DFT results

formula & space group & system & method & remark & result \\
\hline
Pt3Ni2Ru & #38 & - & DFT (r2SCAN) & - & net magnetic moment 0.75 μB/atom \\
Pt2GeSi & #11 & neutral nitrogen interstitial, supercell of 32 atoms & DFT (r2SCAN) & - & largest shift of a host atom 0.486 Å \\
NpNa5O6 & #12 & neutral sodium vacancy (site 2 of 3), 36-atom cell, μi = μi(pure element) & DFT (r2SCAN) & - & formation energy 4.31 eV \\
AlV2 & #139 & neutral vanadium antisite on the aluminum site, 27-atom host supercell, Al-rich regime & PET-OMat-S (machine-learned potential) & - & formation energy 1.05 eV \\
Mo4Zn3MgO16 & #5 & - & hybrid DFT (HSE06) & - & density 5.424 g/cm³; mean distance to the nearest neighbour 1.842 Å; lattice constant a 9.403 Å; lattice constant b 11.50 Å; lattice constant c 6.752 Å; β of the conventional cell 133.8 ° \\
BaSi2 & #191 & neutral zinc interstitial, 36-atom host supercell, Ba-rich regime & r2SCAN+SOC & doubtful: it includes the strain energy of another functional's geometry & formation energy 2.64 eV \\
Zn4Pt2Rh & #139 & - & r2SCAN-L & - & density of states within about 0.4 eV of the Fermi level 0.282 states/eV per atom \\
ZnAuZr2 & #123 & neutral zinc vacancy, 32-atom cell, μi = μi(pure element) & DFT (PBEsol) & - & formation energy 2.07 eV \\